Calculated properties

Crystal; Space group; System; experiment; Theory; Theoretical bandgap energy [eV]
CaCdHg6S8; P-42m; -; -; HSE06@PBE; 1.00
LiZnP; F-43m; -; band gap 2.04 eV (half-Heusler); HSE06@PBE; 1.93
Sn5SiGe6; P31m; -1% isotropic strain within the (0001) plane; -; HSEsol; 0.00
CuV2S4; Fd-3m; at 3 GPa; CuV2S4 (spinel, Fd-3m) at ambient pressure: band gap 0 eV (a metal, no gap); DFT (PBEsol); 0.00
AlN; Fm-3m; -; AlN (P63mc): band gap 5.9 eV; hybrid DFT (HSE06); 5.82
BAs; P-6m2; -; BAs (cubic, F-43m): band gap 1.81 eV; DFT (LDA); 0.47
Ni2Ge; P6_3/mmc; under 9 GPa; -; DFT (LDA); 0.00
Pt2Cu3Al3; P-6m2; -; -; DFT (PBE); 0.00